Simulation summary

When MgBi2O6 (P42/mnm) is measured, the band gap is 1.8 eV (approximate, n-type conducting). Within B1WC, MgBi2O6 [P-421m] (remark: doubtful) is found to have a theoretical minimum direct energy gap of 0.334 eV. Ru2NiCu2Al5 [Cm] was studied in PBEsol, where its density of states N(E) averaged over approximately E_F ± 0.2 eV equals 0.463 states/eV per atom. Within r²SCAN+D3(BJ), Sn3PtS6Se2 [P3m1] is found to have a cell volume per atom of 23 Å³/atom. HfPtO4 [C2/m] was studied in vdW-DF-cx, where its hole effective mass (harmonic mean over directions) equals 1.677 m_0. Within SevenNet-0 (machine-learned potential), Ca2Au2Cu3 [C2/m] (+1.2% uniaxial deformation along [001]) is found to have a strain energy E_s of 0.480 meV atom⁻¹ and an applied uniaxial stress (σ > 0 for tension) of 0.659 GPa. AlGaTa2O8 [Cm] was studied in HSE06, where its mean Al-site bond distance (CN = 6) equals 1.931 Å. Within PET-MAD-S 1.6 (machine-learned potential), In2Al4As5Bi [P3m1] is found to have a bulk modulus B of 59 GPa. Within r2SCAN, MoAlO2 [R-3m] is found to have a cell volume per atom of 11 Å³/atom. Within PBEsol, HgBe4SSe4 [R3m] is found to have a hole effective mass (harmonic mean over directions) of 0.415 m_0. Within HSE06, Sr2NiCuP2 [P-6m2] is found to have a theoretical bandgap energy of 0.0 eV. Nb16CuPt [Cmmm] was studied in HSE06, where its cell volume per atom equals 17 Å³/atom. Ta5Mn4Rh [P4/mmm] was studied in PBEsol (remark: doubtful: two programs disagree under PBEsol), where its density of states N(E) averaged over approximately E_F ± 0.2 eV equals 0.653 states/eV per atom. InGaAs2 [Pmm2] was studied in PET-OMat-S (machine-learned potential), where its cell volume per atom equals 22 Å³/atom. Within MACE-MPA-0 (machine-learned potential), SbAlPAs [Pmm2] (remark: without LO-TO splitting) is found to have a highest optical phonon frequency at Γ of 372 cm^-1. Ti3Ni4Ge2Si2 [Immm] (+1% isotropic strain within the (001) plane) was studied in r2SCAN, where its cell volume per atom equals 13 Å³/atom. Mn4NiIr3 [I4/mmm] was studied in LDA, where its theoretical bandgap energy equals 0.0 eV.